Computed values

inverse perovskite Ca3SnO
functional: r2SCAN+D3(BJ)
E_f: -1.9 eV per atom

K2ZrTaN6 [P4/mmm], P4/mmm-ordered, unlike-pair fraction 33%
functional: PET-MAD-S 1.6 (machine-learned potential)
ΔE relative to the Fm-3m configuration: 36.17 meV/atom

Cd3Zn3SSe5 [P3m1]
functional: evGW@r2SCAN
calculated band gap: 2.0 eV

Mg3Zn3S5Se [P1]
functional: GGA-PBEsol
conduction-band effective mass: 0.20 mₑ

Mn5Fe2Co3 [P4/mmm], +2% biaxial strain in the (100) plane, other dimensions held
functional: GGA-PBEsol
total magnetic moment per atom: 1.8 μB/atom

Hf4V5 [I4/mmm]
functional: r2SCAN+D3(BJ)
total magnetic moment per atom: 1.0 μB/atom

double perovskite Ba2CdWO6 [Fm-3m]
functional: HSE06@PBE
calculated lowest direct band-gap energy E_dir: 5.119 eV

PbB2Te4 [I422]
functional: WC
hole conductivity effective mass (directional harmonic mean): 0.308 mₑ
c33: 115.6 GPa

In2Cu2Sn3 [I4/mmm]
functional: PET-OMat-S (machine-learned potential)
remark: without LO-TO splitting
ω_max(Γ): 113 cm^-1

Cd5ZnS3Se3 [P3m1]
functional: r²SCAN
average volume per atom: 26 Å³ per atom

In3AlAs2Sb2 [Pmm2]
functional: PET-MAD-S 1.6 (machine-learned potential)
E_f: -0.3 eV per atom

CsCl-type yttrium antimonide [Pm-3m]
functional: GGA-PBEsol
density of states N(E) averaged over approximately EF ± 0.2 eV: 0.917 states/eV per atom

Hf3ZrO8 [R-3m]
functional: LAK
remark: doubtful: it includes the strain energy of another functional's geometry
E_f: -3.8 eV per atom

Ba2Zn2Se3S [P1]
functional: r²SCAN
ΔE relative to the Pm configuration: 1.618 meV/atom

CaHfN2 [I41/amd]
functional: PET-MAD-S 1.6 (machine-learned potential)
c44: 19.03 GPa
Poisson's ratio νH in the Hill approximation: 0.329

Mn3P [Cmcm], -1.6% uniaxial strain parallel to [010]
functional: PBEsol+DMFT
maximum long-time d-shell magnetic moment in the paramagnetic phase: 1.738 μB
highest instantaneous on-site magnetic moment of the d electrons: 2.544 μB
quasiparticle mass renormalization: 3.602

In5Ga3As8 [Pmm2], Pmm2-ordered, unlike-pair fraction 54%
functional: LAK
calculated lowest direct band-gap energy E_dir: 0.616 eV

Cs2LiCoC6N6 [Fm-3m]
functional: DFT-LDA
remark: doubtful
conduction-band effective mass: 6.36 mₑ

θ-tantalum nitride, strained +4.5% in shear between [1-100] and [11-20]
functional: r²SCAN
density of states N(E) averaged over approximately EF ± 0.2 eV: 0.019 states/eV per atom
E_strain: 16.34 meV/atom
shear stress τ: 10.93 GPa

RbSc2TlSe4 [P-6m2], in the RbY2TlSe4 lattice
functional: rMS-RPBEl
hole conductivity effective mass (directional harmonic mean): 0.757 mₑ

FeCo7 [P-6m2]
functional: SevenNet-l3i5 (machine-learned potential)
E_f: 0.0 eV per atom

CrPtGa [P3m1]
functional: MACE-MPA-0 (machine-learned potential)
lowest zone-center optical phonon frequency (negative if imaginary): 60.73 cm^-1

MgHg2SSe2 [P3m1], on the lattice of MgCd2SSe2
functional: vdW-DF-cx
calculated band gap: 0.0 eV

CdZn5Se4Te2 [P31m], +1.6% (0001) biaxial strain, out-of-plane dimension fixed
functional: HSE
average distance from each atom to its closest neighbor: 2.542 Å
minimum first-shell coordination distance d_min of Se: 2.491 Å
maximum distance from Se to its first-shell neighbors: 2.706 Å